Task: estimate the r²SCAN result for Al2Pt (space group Fm-3m) (cubic fluorite phase, isotropic in-plane tensile strain in (100), stress-free along the normal) (remark: not checked against measurements; in r2SCAN an instability sets in before the peak).
Answer: ideal biaxial tensile strength σ_id (first peak in true stress) 23.8 GPa, biaxial engineering strain ε_peak corresponding to the peak stress 24 % and σ_ideal/M_biaxial 0.147

Q: What does RPBE give for ZrN (space group Fm-3m) (biaxial tension, ε_xx = ε_yy, σ_zz = 0, z ⊥ (100)) (remark: not checked against measurements; in r2SCAN an instability sets in before the peak)?
A: The ideal biaxial tensile strength σ_id (first peak in true stress) is 30.3 GPa and the biaxial engineering strain ε_peak corresponding to the peak stress is 14 %.